DFT results

r²SCAN+rVV10 on rev-vdW-DF2 geometries gives an ordered monolayer of the amine C8H19N (R-NH2 → RNH2*, R = octyl) on clean Ti(0001) (3.85 molecules per nm², 2 per cell) (remark: not checked against measurements; r2SCAN+rVV10's magnetism here may be an artefact; without spin, though the layer may be magnetic) a reaction energy per molecule (from the uncoated surface and the gas, negative if favourable) of -1.88 eV.
r²SCAN+rVV10 on rev-vdW-DF2 geometries predicts that an ordered monolayer of the carboxylic acid C13H26O2 (R-COOH → RCOO* + H*, R = dodecyl, H* on a surface anion) on uncoated beta-Ga2O3(010) (1.46 molecules per nm², 1 per cell) (remark: not checked against measurements; the uncoated surface has a lower, rebuilt form) has a reaction energy per molecule (from the uncoated surface and the gas, negative if favourable) of -4.51 eV.
LAK on r²SCAN geometries predicts that an O atom (bonded to 3 Ga; 3.12 Å from the defect) at interstitial H (charge +1; as a hydroxyl; nearest metals Ga at 2.3 Å, Ga at 2.4 Å, Ga at 2.7 Å, Ga at 2.9 Å and Ga at 3.0 Å) in amorphous GaZnO_x (Ga/Zn = 5/1) (remark: such values missed their lab check; a learned potential made the glass) has a quadrupole coupling C_Q of ¹⁷O of 4.54 MHz.
PBEsol ΔSCF on r²SCAN+rVV10 geometries predicts that a C atom (in C2H6N; bonded to 3 H and N; one of 2 alike) of the adsorbed product of the step Ta(NMe2)5 → Ta(NMe2)4* + NMe2* on clean anatase TiO2(101) surface (coverage 0.86 per nm²) (remark: its lab check passed, but had no case like this; the product may have lower forms) has a core-level C 1s binding energy (from the vacuum level of the adsorbate-free surface, calibrated to one measured line) of 290.61 eV.
r2SCAN gives an O atom (bonded to 4 In; 2.89 Å from the defect) at an O vacancy (charge 0; the missing O was bonded to 4 In; nearest metals In at 1.4 Å, In at 2.0 Å, In at 2.4 Å, In at 2.5 Å and Zn at 3.3 Å) in amorphous In-Zn oxide (In:Zn = 1:1) (remark: not checked against measurements; a learned potential made the glass; with the core hole its sign may differ) an initial-state O 1s binding-energy shift (relative to its element's mean in the defect-free film) of 0.37 eV and an initial-state O 1s binding-energy shift (relative to the same atom without the defect) of 0.24 eV.
harmonic transition-state theory on rev-vdW-DF2 predicts that the reaction Hf(CH3)2* → Hf(CH3)* + CH3* on Si-terminated HfSi(210) (axes b < c < a) (remark: this method missed its lab check on barriers) has a log10 of the forward rate constant in s⁻¹ (200 °C) of -2.2, a log10 of the forward rate constant in s⁻¹ (300 °C) of 0.4, a log10 of the forward rate constant in s⁻¹ (400 °C) of 2.2 and a log10 of the backward rate constant in s⁻¹ (300 °C, per site at unit coverages) of 9.9.
PBEsol on HSE06 geometries gives a substitutional Os impurity at the Ga site (Os_Ga) in hexagonal GaN (charge 0, spin 1/2, about Cs symmetry, nucleus: Ga with 4 N at 1.92 to 1.95 Å, 3.36 Å from the atom with the most spin, mean of 2 alike) (remark: the isotropic part lacks core polarization) an isotropic ⁶⁹Ga hyperfine coupling a of 162 MHz and an axial ⁶⁹Ga hyperfine coupling b (A∥ = a + 2b) of 4.59 MHz.
r2SCAN predicts that an O vacancy with added H and NH2 near the interface of SiO2 on Si(001) (model 2) (0.8 Å into the Si from interface 1) (remark: one site in one model; a metastable level in HSE06; a lower structure may be missing; the same calculation in HSE06 missed its lab check) has a transition level above valence band of Si (+2/+1) of 0.04 eV.
PBEsol ΔSCF on r²SCAN+rVV10 geometries gives an N atom (in C2H6N; bonded to 2 C, and to Al of the surface) of the adsorbed product of the step Ti(NMe2)4 → Ti(NMe2)3* + NMe2* on bare AlN (10-10) substrate (coverage 1.08 per nm²) (remark: not checked against measurements; the product may have lower forms) a core-level N 1s binding-energy shift (relative to N bonded to 2 C and Ti in gaseous Ti(NMe2)4) of -0.29 eV.
RPBE on r²SCAN geometries gives Pd on Cu's site in amorphous Cu50Ta50 (mean over sites) (remark: the same calculation in r2SCAN missed its lab check; a learned potential made the glass; only 2 sites gave a value; sites were chosen for an easy hop of the host's atom) an activation energy of the vacancy hop relative to Cu's own (barrier difference less binding) of -0.09 eV.
r2SCAN gives an In atom (bonded to 6 O; 3.99 Å from the defect) at an O vacancy (charge +2; the missing O was bonded to 3 In; nearest metals In at 2.2 Å, In at 2.3 Å, In at 2.5 Å, In at 3.4 Å and In at 3.4 Å) in amorphous InGaO_x (In/Ga = 2/1) (remark: not checked against measurements; a learned potential made the glass; without the cell's charged background, about 0.2 eV higher per unit of positive charge; with the core hole its sign may differ) an initial-state In 1s binding-energy shift (relative to its element's mean in the defect-free film) of 0.41 eV and an initial-state In 1s binding-energy shift (relative to the same atom without the defect) of 0.04 eV.
PBEsol on HSE06 geometries predicts that a substitutional Mn impurity at the Si site (Mn_Si) in zinc blende Si0.5Ge0.5 (an ordered alloy, charge -1, spin 2, about Cs symmetry, nucleus: Mn with 4 Ge at 2.46 to 2.52 Å, part of the defect and with the most spin) (remark: not checked against measurements; may be spin-contaminated) has a quadrupole coupling eQVzz/h of ⁵⁵Mn of 46.8 MHz.
harmonic transition-state theory on r²SCAN+rVV10//rev-vdW-DF2 gives the reaction HCOOH* → HCO* + OH* on Mo(321) precovered with 3.0 (CH3)3CN per nm² (1.67 nm² cell) (remark: the same calculation in rev-vdW-DF2 missed its lab check on clean surfaces' barriers; the layer has a lower arrangement that the search missed; counts from the reactant's rearranged layer; the top may be too high, as its layer is in a higher form than the reactant's; the search may have missed a lower arrangement of the layer; any barrier to entering the layer is left out) a log10 of the reaction probability per collision from the gas (300 °C, if the layer doesn't block it) of 0.0.
PBEsol ΔSCF on HSE06+D3(BJ) geometries gives a Si atom (bonded to 3 O at 1.61 to 1.63 Å and 1 Si at 2.42 Å; 1.4 Å from the defect's centre; 3.5 Å into the amorphous SiO2 from the interface) at an O vacancy (charge 0; 2.7 Å into the amorphous SiO2 from the interface) in a stack of amorphous SiO2 on monolayer MoS2 (remark: atoms' shifts narrowly missed their lab check; one small model of the interface; the frozen core made Si's shifts 12% too large in test molecules) a core-level Si 2p binding-energy shift (relative to the same atom without the defect) of -0.51 eV, an initial-state part of the Si 2p shift (relative to the same atom without the defect) of -0.07 eV and a final-state (screening) part of the Si 2p shift (relative to the same atom without the defect) of -0.44 eV.
HISS gives a substitutional Cr impurity at the Mg site (Cr_Mg) in B1 MgO (net spin 3 μB at charge +1 and 4 μB at charge 0) (remark: such barriers missed their lab check, and real ones can be far lower) a Marcus capture barrier (electron capture at charge +1) of 0.17 eV, a classical capture barrier from the configuration-coordinate curves (hole capture at charge 0) of 1.83 eV and a Marcus capture barrier (hole capture at charge 0) of 1.30 eV.
HSE06 gives a substitutional Mn impurity at the Ge site (Mn_Ge) in rutile GeO2 (P42/mnm, #136) (charge 0, spin 3/2, about D2h symmetry, nucleus: O with 2 Ge at 1.88 Å and 1 Mn at 1.91 Å, 1.91 Å from the atom with the most spin, mean of 2 alike) a principal ¹⁷O hyperfine value (smallest in size) of -1.60 MHz, a principal ¹⁷O hyperfine value (middle in size) of 2.54 MHz, a principal ¹⁷O hyperfine value (largest in size) of 7.21 MHz and a core-polarization part of the isotropic ¹⁷O hyperfine coupling of -0.43 MHz.
r²SCAN+rVV10 on r²SCAN geometries predicts that an extra Ag atom in amorphous Al3O3N (charge 0, mean over cells' lowest sites) (remark: not checked against measurements; a learned potential made the glass) has a solution energy (against bulk Ag) of 2.82 eV and a solution energy (against a free Ag atom) of -0.35 eV.
HSE06 predicts that Cu on Mg's site in Mg3CdTe4 (P-43m) (an ordered alloy) (remark: spin-orbit coupling matters here, and is left out; less sure for a partly filled d or f shell; a charge may not be stable; the host's gap may be too narrow; this method missed its lab check) has a transition level above valence band (+1/0) of 0.06 eV and a transition level below conduction band (+1/0) of 2.69 eV.
r2SCAN gives polar orthorhombic (Pca21) HfO2 with La on 12.5% of the cation sites and compensating vacancies on 3.12% of the O sites, with the dopants filling adjacent cation planes in turn, normal to the polar phase's b axis (stress-free, Hf28La4O62 cell, uniform polarization reversal with the polar and spacer layers swapping roles) (remark: the same calculation in r2SCAN+rVV10 missed its lab check; real films switch at far lower fields) an intrinsic coercive field from the path's steepest slope (forward) of 12.8 MV/cm and an intrinsic coercive field from the path's steepest slope (backward) of 8.1 MV/cm.
ωB97X-D3(BJ) predicts that the product complex of the gas-phase ligand exchange Rh(acac)(cod) + AlI3 → Rh(cod)I + Al(acac)I2 (singlet; acac: acetylacetonate, cod: 1,5-cyclooctadiene) has a Rh-O distance (bond that the reaction breaks) of 3.46 Å, a Rh-O Mayer bond order (bond that the reaction breaks) of 0.00, a Al-I distance (bond that the reaction breaks) of 2.97 Å, a Al-I Mayer bond order (bond that the reaction breaks) of 0.22, a Rh-I distance (bond that the reaction forms) of 2.60 Å and a Rh-I Mayer bond order (bond that the reaction forms) of 0.87.
PBEsol on r²SCAN+rVV10 geometries predicts that a shorted metal-ferroelectric-metal structure of Pca2_1 ZrO2(111) with Ru(0001) as top and bottom electrodes (6 cation planes thick, hcp Ru strained to fit the film, abrupt single-domain model, polarization counted from cubic fluorite, with 1/2 O added and 1/2 H added for each outermost cation at its top interface, polarized away from the top interface) (remark: not checked against measurements) has a shift of the top interface's electron barrier from the stoichiometric interface's of 0.29 eV.
rev-vdW-DF2 predicts that Bi_2 cluster adsorbed on a freestanding MoS2 monolayer with a top-side S vacancy concentration of 1/16 (lowest form found, unreacted with the surface) (remark: the same calculation in r2SCAN+rVV10 missed its lab check; the flat form isn't level) has a binding energy per atom against free atoms (positive if bound) of 2.24 eV.
ωB97M-V/C-PCM//B3LYP-D4 gives the HF2⁻/NH4⁺ etching of the Ge-H bond of the GeH(SiH3)2-H cluster (model for SiGe) in water (3 further explicit waters, etchant at 1 mol/L, its parts already together, direct path with no adduct) (remark: this method missed its lab check; the change with temperature is unreliable; ωB97M-V's barriers for Ge and SiGe are far above those from measured etch rates) a log10 of the Eyring rate per bond in s⁻¹ (80 °C, 1 mol/L of preassociated etchant) of -9.2.
transition-state theory on r²SCAN+rVV10 predicts that the reaction Si-O + CH3OH → Si-OCH3 + H-O of one molecule with one Si-O bond in amorphous HfSiO4 (at one 1.66 Å bond picked as typical, with the attacked Si bonded to 4 O, and the leaving O to 1 Si and 2 Hf at angles of 100° and 101° to the bond) (remark: not checked against measurements; a learned potential made the glass; other bonds change too; the search is unsure in glasses with a metal; the highest of 2 saddles; includes the molecule's move from another atom, where it may react more easily; a higher saddle may lie on the way; no tunnelling or back reaction) has a log10 of the rate constant in s⁻¹ (once the molecule is beside the bond, 400 °C) of -2.2 and a log10 of the rate constant in s⁻¹ (once the molecule is beside the bond, 900 °C) of 4.3.